Calculated properties

Calculations on La on Hf's site next to W on Hf's site in HfZrO4 [Pc] (an ordered alloy) with hybrid DFT (HSE06) (remark: some electrons of La_Hf–W_Hf(-5) may be the host's own; La_Hf–W_Hf(-5) may not be converged) yield a M_tot (q = -5) of 0 μ_B.
With hybrid DFT (HSE06), we obtain for a complex of an aluminum substitutional on gallium and an arsenic substitutional on nitrogen (Al(Ga)–As(N)) in wurtzite gallium(III) nitride a M_tot (q = +1) of 1 μ_B and a M_tot (q = 0) of 0 μ_B.
Calculations on a hydrogen interstitial (H(i)) in ferroelectric orthorhombic hafnium dioxide with hybrid DFT (HSE06) yield a M_tot (q = +1) of 0 μ_B and a M_tot (q = -1) of 0 μ_B.
With hybrid DFT (HSE06), we obtain for a complex of a scandium substitutional on silicon and a vacancy on the carbon sublattice (Sc(Si)–V(C)) in 4H-silicon carbide a M_tot (q = +1) of 0 μ_B, a M_tot (q = 0) of 1 μ_B and a M_tot (q = -2) of 1 μ_B.